Compound	Space group	System	Theory	Remark	Result
SnPtS$_2$Se$_2$	C2/m, no. 12	2D sheet, 2-layer slab	PBE+D3(BJ)	-	hole effective mass (harmonic mean over directions) 0.347 m₀
SnGeSi14	Amm2	-	PBEsol	doubtful: the gap is so narrow that the bands may be inverted	hole effective mass (harmonic mean over directions) 0.204 m₀
ordered Mg$_{0.25}$Zn$_{0.75}$SiN$_2$	P1, no. 1	-	PBE	-	hole effective mass (harmonic mean over directions) 1.138 m₀; mixing enthalpy with respect to Pna21 ZnSiN$_2$ and Pna21 MgSiN$_2$ -1.903 meV per atom
chromium(III) oxide chloride (CrOCl)	Pmmn, no. 59	2D sheet, 2-layer slab	rev-vdW-DF2	-	hole effective mass (harmonic mean over directions) 0.629 m₀; max. atomic spin moment m$_s$ 2.832 Bohr magnetons
YScGa$_2$O$_6$	R3, no. 146	-	r2SCAN	doubtful	hole effective mass (harmonic mean over directions) 2.135 m₀
AlInPO$_5$	P1, no. 1	-	PBEsol	doubtful	hole effective mass (harmonic mean over directions) 6.065 m₀
ordered Al$_{0.6}$Ga$_{0.4}$As$_{0.2}$Sb$_{0.8}$	Cm, no. 8	-	r2SCAN	-	hole effective mass (harmonic mean over directions) 0.153 m₀; mixing enthalpy with respect to Cm Ga$_5$AsSb$_4$ and Cm Al$_5$AsSb$_4$ 6.548 meV per atom
Al$_6$NP$_2$As$_3$	Cm, no. 8	-	r2SCAN	-	hole effective mass (harmonic mean over directions) 0.402 m₀